First-principles data

Crystal, Space group, System, Method, Remark, Result
Cl₂OS, No. 14, at 2 GPa, HSE06+D3, -, lattice constant a 8.491 Å; lattice constant b 5.612 Å; lattice constant c 7.263 Å; density 2.320 g/cm³; mean distance to the nearest neighbour 1.741 Å; shortest distance from O to its first shell of neighbours 1.431 Å
Ge₄Pd, No. 68, -, MACE-MPA-0 (machine-learned potential), doubtful: it relaxed to a cell whose proportions differ from the given one's by over 8%, energy of formation -0.05 eV per atom